{"compound": "MoTe3O9", "space_group": "R-3", "method": "r²SCAN+rVV10", "largest longitudinal-mode acousto-optic figure of merit [10⁻¹⁵ s³/kg]": 108.00, "Brillouin figure (n⁷p²/ρv)_max [10⁻⁹ m² s/kg]": 1280.5, "pressure dependence of the mean index of refraction d⟨n⟩/dP [10⁻³ per GPa]": 35.31, "stress-optical constant C_max [per TPa]": 17.63}
{"compound": "wurtzite MgTe", "space_group": "P63mc", "method": "r²SCAN+rVV10", "largest longitudinal-mode acousto-optic figure of merit [10⁻¹⁵ s³/kg]": 1.70, "Brillouin figure (n⁷p²/ρv)_max [10⁻⁹ m² s/kg]": 56.6, "pressure dependence of the mean index of refraction d⟨n⟩/dP [10⁻³ per GPa]": 3.81, "stress-optical constant C_max [per TPa]": 16.17}
{"compound": "ZrBa6O8", "space_group": "Fm-3m, cubic", "method": "r²SCAN+rVV10", "largest longitudinal-mode acousto-optic figure of merit [10⁻¹⁵ s³/kg]": 1.34, "Brillouin figure (n⁷p²/ρv)_max [10⁻⁹ m² s/kg]": 54.9, "pressure dependence of the mean index of refraction d⟨n⟩/dP [10⁻³ per GPa]": 2.46, "stress-optical constant C_max [per TPa]": 5.00}
{"compound": "VTiSrTl5S8", "space_group": "P21, monoclinic", "method": "r²SCAN+rVV10", "largest longitudinal-mode acousto-optic figure of merit [10⁻¹⁵ s³/kg]": 476.91, "Brillouin figure (n⁷p²/ρv)_max [10⁻⁹ m² s/kg]": 5440, "pressure dependence of the mean index of refraction d⟨n⟩/dP [10⁻³ per GPa]": 103.02, "stress-optical constant C_max [per TPa]": 53.11}